Computed values

reaction RhCl₃* + B* → RhCl₂* + BCl* on the Rh(111) surface; r²SCAN+rVV10//rev-vdW-DF2 (remark: this method puts whole depositions too far uphill; the slab's lower magnetic state isn't used); reaction energy with each species adsorbed separately -0.45 eV
an isolated pair of neutral Ca and Sn atoms, lowest electronic state found, classical scattering by the repulsive part of the potential, by centre-of-mass energy; scalar-relativistic MP2 (remark: not checked against measurements); momentum transfer cross-section σ<sub>mt</sub> at a collision energy of 100 eV 4.70 Å²; momentum transfer cross-section σ<sub>mt</sub> at a collision energy of 300 eV 2.76 Å²; momentum transfer cross-section σ<sub>mt</sub> at a collision energy of 1000 eV 1.42 Å²; momentum transfer cross-section σ<sub>mt</sub> at a collision energy of 3000 eV 0.709 Å²
reaction Sc(cyclo[CCHCHCHCH])CpCl* → ScCpCl* + cyclo[CCHCHCHCH]* on Al/Sc-terminated Al3Sc(111); r²SCAN+rVV10//rev-vdW-DF2 (remark: this method puts whole depositions too far uphill); reaction energy with each species adsorbed separately 0.19 eV
(0001) face of beta-Si<sub>3</sub>N<sub>4</sub> bearing 6.0 NH<sub>2</sub> and 6.0 NH species per square nanometre, surface N atom (bonded to 2 H and N; 0.6 Å below the adsorbate-free surface's top heavy atom) beside reacted XeF2 (split into Xe (with no bond to the surface), F (with no bond to the surface) and F (on Si)), coverage 0.67 per nm²; r²SCAN+rVV10 (remark: other products may be lower); bond distance R(N–H) 1.02 Å; bond distance R(N–N) 1.45 Å